Simulation summary

DFT (PBEsol) predicts that monoclinic HfWO4 [Pc, monoclinic] (remark: doubtful: the average over energy may be far from the value at the Fermi level itself, and can even change the other way) has a near-Fermi-level density of states (DOS, window half-width ≈ 0.4 eV) of 0.341 states/eV per atom.